Computed values

crystal	case	theory	remark	change in adsorption energy from the clean surface (positive if weaker) [eV]
H2 on Br/Mo(110) at an Br precoverage of 6.2 atoms/nm²	cell cross-section 1.12 nm^2	rev-vdW-DF2	this method missed its lab check on clean surfaces; it may split as it lands	0.08
NH3 adsorbed on the (0001) face of ruthenium with an existing adlayer of 1.3 EtCp/nm²	cell cross-section 1.59 nm^2	optB88-vdW//rev-vdW-DF2	the same calculation in rev-vdW-DF2 missed its lab check on clean surfaces; the clean surface's cell may differ in width	0.18
H adatom on Ir(211) precovered with 5.5 H atoms per nm²	cell cross-section 1.82 nm^2	rev-vdW-DF2	this method missed its lab check on clean surfaces; the clean surface's cell may differ in width	0.33